Computed values

At the optB88-vdW level, Ca3AuIn3Si2 [P-62m] shows a D(E) averaged from about 0.4 eV below to about 0.4 eV above EF of 0.241 states/eV per atom.

At the r²SCAN+SOC level, a neutral missing tantalum atom (site 1 of 5) in Ta₅C₂N₃ [Cm] (30-site supercell) shows a D(E) averaged from about 0.4 eV below to about 0.4 eV above EF of 0.404 states/eV per atom.

According to r2SCAN meta-GGA, a germanium substitutional on aluminum (next to 2 Ag and 10 Al) in Ag₅Al₆ [C2/m] (1 in every 18 substituted) has a D(E) averaged from about 0.4 eV below to about 0.4 eV above EF of 0.280 states/eV per atom.

At the HSE06 hybrid DFT level, a neutral Cu vacancy (next to 10 Cu and 2 Mo) in MoCu5 [R-3c] (36-atom cell) shows a D(E) averaged from about 0.4 eV below to about 0.4 eV above EF of 0.530 states/eV per atom.